Computed values

With BEEF-vdW, we obtain for Ge₂Bi₂S₅ [P3̄m1, trigonal] an E_f of -0.34 eV per atom.
With HSE06, we obtain for MoCrTi [Imma, orthorhombic] an E_f of 0.34 eV per atom.